gas-phase reaction HfCl2(NMe2)2 → HfCl2(NMe2) + NMe2 | PBE0-D3(BJ) (remark: not checked against measurements) | enthalpy of bond dissociation at 298 K 382.5 kJ/mol | reaction entropy at 298 K and 1 bar 182 J/(mol K)
gaseous Se(NHMe)2, name: bis(methylamido)selenium | ωB97M-V//ωB97X-D3(BJ) (remark: not checked against measurements) | vertical IE 8.52 eV | AIE 7.62 eV
β-Si<sub>3</sub>N<sub>4</sub>(0001) terminated with 6.0 NH<sub>2</sub> and 6.0 NH groups per nm², reaction N-Zr(C5H5)(NMe2)2* + NH3 → N-Zr(C5H5)(NH2)(NMe2)* + HNMe2 (co-reactant's ligand exchange; following N-H* + ZrCp(NMe2)3 → N-Zr(C5H5)(NMe2)2* + HNMe2; the grafted Zr is bonded to one NH of the surface), 1.50 nm² cell | transition-state theory on RPBE//r2SCAN+rVV10 (remark: r2SCAN+rVV10 missed its lab check on barriers) | log10 of the rate in s⁻¹ per unoccupied site for gas-phase reactant at 1 Torr crossing the barrier at 100 °C -10.7 | log10 of the rate in s⁻¹ per unoccupied site for gas-phase reactant at 1 Torr crossing the barrier at 200 °C -8.0 | log10 of the rate in s⁻¹ per unoccupied site for gas-phase reactant at 1 Torr crossing the barrier at 300 °C -6.2 | log10 of the rate in s⁻¹ per unoccupied site for gas-phase reactant at 1 Torr crossing the barrier at 400 °C -5.0
a-SiO<sub>2</sub> (4.1 OH/nm²), reaction O-[C5H13O2Si]* + MoF6 → O-MoF5* + [C5H13O2Si]F at a full inhibitor layer of trimethoxy(propyl)silane (bound by Si(nPr)(OMe)3 + H* → SiC5H13O2* + CH4O; 2.8 per nm²), less one molecule per cell,, 1.45 nm² cell | rev-vdW-DF2//r2SCAN+rVV10 (remark: not checked against measurements; from a constrained structure, not a true saddle; one patch of a glass that a learned potential made; the slab has a lower form) | TS energy relative to separated reactants 1.48 eV | activation barrier relative to the adsorbed state 1.92 eV